r2SCANh predicts that trigonal potassium tellurate(IV) in P-3 has a magnetic moment of 0.00 μB/atom. r2SCAN gives orthorhombic NaAlSiO4 in Pnma a magnetic moment of 0.00 μB/atom. r2SCAN gives trigonal CsBiO3 in P-31c a magnetic moment of 0.00 μB/atom. r2SCAN+rVV10 predicts that orthorhombic AuTe2Br in Cmcm has a magnetic moment of 0.00 μB/atom. r2SCAN predicts that SrReO3 in Pnma has a magnetic moment of 0.60 μB/atom. r2SCAN+D4 gives monoclinic Y3BiSe6 in P2_1/m a magnetic moment of 0.00 μB/atom. PBE predicts that monoclinic NbS2Br2 in C2/m has a magnetic moment of 0.00 μB/atom. r2SCAN+rVV10 predicts that monoclinic RbBiAl2O6 in C2/m has a magnetic moment of 0.00 μB/atom. r2SCAN+U predicts that monoclinic BaCo2ThO6 in P2_1/m has a magnetic moment of 0.00 μB/atom. r2SCAN predicts that simmonsite (Na2LiAlF6) has a magnetic moment of 0.00 μB/atom. r2SCAN+U gives monoclinic CrSbF8 in C2/m (remark: the magnetic order is undecided) a magnetic moment of 0.30 μB/atom. r2SCAN+D4 gives rhombohedral tungsten sulfide selenide in R3m a magnetic moment of 0.00 μB/atom. r2SCAN gives tetragonal CaZn2 in I4_1/amd a magnetic moment of 0.00 μB/atom. r2SCAN gives cubic Ho6Bi2ON in Fm-3m (remark: 4f moments left out) a magnetic moment of 0.00 μB/atom. r2SCAN gives Lu3Ru9Ge2B4 in P6/mmm a magnetic moment of 0.00 μB/atom. r2SCAN gives Th2ZrPt3Sn3 in P3m1 a magnetic moment of 0.00 μB/atom.